{"compound": "pair of neutral Ge and Os atoms in vacuum", "system": "lowest electronic state found, relative to the separate atoms", "method": "scalar-relativistic PBE0", "remark": "not checked against measurements", "interaction energy (0.35 Å apart) [eV]": 8380.8, "interaction energy (0.4 Å apart) [eV]": 5703.6, "interaction energy (0.45 Å apart) [eV]": 4015.5, "interaction energy (0.5 Å apart) [eV]": 2883.8, "interaction energy (0.6 Å apart) [eV]": 1508.2, "interaction energy (0.7 Å apart) [eV]": 827.5}
{"compound": "Mg_Si in MoSi2(112) (tetragonal phase, Si termination, depth 0.5 Å)", "method": "rev-vdW-DF2", "height of Mg above the clean surface's top atoms [Å]": 0.13, "displacement of Mg from the lattice site [Å]": 0.61, "distance from Mg to the nearest Si [Å]": 2.73, "distance from Mg to the nearest Mo [Å]": 2.85, "Bader charge of Mg [e]": 1.38, "largest displacement of a host atom [Å]": 0.32}
{"compound": "elementary step SiH3SiH2* → SiH3* + SiH2* on NiSi(111) with mixed Ni/Si termination", "method": "rev-vdW-DF2", "remark": "not checked against measurements", "reaction energy (each species adsorbed separately) [eV]": -0.59}
{"compound": "aqueous conversion of [Fe(C6H6O7)(H2O)4]⁺ (octahedral, sextet, ligand bound by 1 alcohol O and 1 carboxyl O, protonated at carboxyl O ×2) to [Fe(C6H7O7)(OH)(H2O)4]⁺ (octahedral, sextet, ligand bound by 1 carboxyl O, protonated at alcohol O and carboxyl O ×2)", "system": "balanced by liquid water; ligand, in any protonation state: citrate", "method": "PBE0-D3(BJ)/SMD//B3LYP-D4 with no outer waters", "remark": "not checked against measurements", "standard Gibbs energy change at 25 °C [kJ/mol]": 22.7}